Computed values

rhombohedral As3Se4 [R-3m, no. 166], freestanding sheet, layer count 2; HISS (remark: doubtful); average DOS within approximately ±0.2 eV of the Fermi level: 0.346 states/eV per atom
(10-10)-oriented rhombohedral GaCu2PdSc4 surface [R-3m, no. 166], thickness t = 4.0 Å; HISS; average DOS within approximately ±0.2 eV of the Fermi level: 0.655 states/eV per atom
V3Mo [Cmcm]; r2SCAN meta-GGA; average DOS within approximately ±0.2 eV of the Fermi level: 1.293 states/eV per atom
MgY2Sc [P4/mmm], (110) surface, 9.9 Å film; optPBE-vdW; average DOS within approximately ±0.2 eV of the Fermi level: 1.830 states/eV per atom
(010)-oriented monoclinic RuSr3C4 surface [C2/m, no. 12], thickness t = 7.5 Å; r2SCAN+SOC; average DOS within approximately ±0.2 eV of the Fermi level: 0.492 states/eV per atom
(11-20)-oriented hexagonal CuNi5 surface [P-6m2, no. 187], thickness t = 4.9 Å; r2SCAN meta-GGA; average DOS within approximately ±0.2 eV of the Fermi level: 0.939 states/eV per atom; DOS spin polarization near E_F: -67.17 %; largest local magnetic moment (spin contribution): 0.968 μB
(110)-oriented tetragonal Ru3Nb2Ti surface [P4/mmm, no. 123], thickness t = 8.6 Å; r2SCAN+SOC; average DOS within approximately ±0.2 eV of the Fermi level: 0.741 states/eV per atom
orthorhombic Ni2Y3Si2 [Immm, no. 71]; DFT (PBEsol); average DOS within approximately ±0.2 eV of the Fermi level: 0.825 states/eV per atom